r²SCAN run on Sc3Sn5 intermetallic [Fddd] finished: ε_2^inter(3 eV) = 17, ε_2^inter(5 eV) = 8.3
r²SCAN run on MgMnS2 [R3m] finished: DOS effective mass m_d* of the conduction band = 1.4 mₑ, effective density of states in the conduction band at 300 K = 4.1e+19 per cm³, E(next same-spin CB) − E(lowest CB) = 0.36 eV, hole mass = 1.8 mₑ, valence-band density-of-states effective mass = 2.9 mₑ, effective DOS N_v (T = 300 K) = 1.3e+20 per cm³
r2SCAN+rVV10 run on C12H13N3O3 [P-1] finished: compression modulus = 16 GPa
r²SCAN run on Cu2MnSe4 (copper manganese selenide) [Imma] finished: per-atom electron population of the occupied Cu(3d) states = 9.6, DOS-weighted average of E − E_F over occupied Cu 3d states = -2.83 eV, per-atom electron population of the occupied Mn(3d) states = 5.3, DOS-weighted average of E − E_F over occupied Mn 3d states = -3.46 eV, per-atom electron population of the occupied Se(4p) states = 4.6, DOS-weighted average of E − E_F over occupied Se 4p states = -3.32 eV
r2SCAN shifted to the HSE06 gap run on RbBrO4 [Pnma] finished: refractive index n along [100] at λ = 589 nm = 1.65, b-axis refractive index at 589 nm = 1.63, RI at 589 nm (along c) = 1.64
r2SCAN+rVV10 run on Sr2YTe3 (strontium yttrium telluride) [C2/m] finished: minimum yttrium–tellurium bond distance d_min = 3.13 Å, minimum strontium–tellurium bond distance d_min = 3.23 Å
r²SCAN run on Pt7SnSb2 (platinum tin antimonide) [I4/mmm], 119Sn Mössbauer spectrum finished: tin isomer shift referenced to SnO2 or CaSnO3 = 1.32 mm/s, tin quadrupole splitting Δ = -0.13 mm/s, EFG tensor eigenvalue V_zz for Sn = 1.61 ×10²¹ V/m², EFG asymmetry parameter η at the Sn site = 0.00
r²SCAN run on WMoRhPt intermetallic [Pmmm] finished: average QTAIM charge of W = 0.79 e, average QTAIM charge of Mo = 0.73 e, average QTAIM charge of Rh = -0.49 e, average QTAIM charge of Pt = -1.03 e